Simulation summary

RbCdBiBr6 in P312 by LDA (remark: doubtful: it relaxed to a cell whose proportions differ from the given one's by over 8%) -> directionally averaged hole effective mass (harmonic mean) 2.410 m_0
Cd$_{4}$SSe$_{2}$Te in P-4m2 by TASK -> directionally averaged hole effective mass (harmonic mean) 0.368 m_0
K$_{2}$PdHg$_{2}$Cl$_{8}$ in C2/m by r2SCAN+rVV10 (remark: doubtful) -> directionally averaged hole effective mass (harmonic mean) 3.221 m_0
kyanite (Al2SiO5) in P-1, -1.2% biaxial strain in the (100) plane by PBEsol -> directionally averaged hole effective mass (harmonic mean) 2.236 m_0, E$_{strain}$ 3.710 meV per atom, average in-plane stress (tensile positive) -5.041 GPa